Formula	Symmetry	System	Method	Remark	Initial-state B 1s binding-energy shift from the perfect crystal (one atom 1.7 Å from the defect's centre) [eV]	Initial-state B 1s binding-energy shift from the perfect crystal (mean over 2 atoms 1.8 Å from the defect's centre) [eV]	Initial-state B 1s binding-energy shift from the perfect crystal (mean over 2 atoms 2.1 Å from the defect's centre) [eV]	Initial-state B 1s binding-energy shift from the perfect crystal (one atom 2.6 Å from the defect's centre) [eV]	Initial-state B 1s binding-energy shift from the perfect crystal (one atom 3.1 Å from the defect's centre) [eV]
BN	F-43m	O on N's site next to O on N's site, charge 0	DFT-r2SCAN	such values missed their lab check, which had only other elements	-1.02	0.71	0.54	0.65	-1.57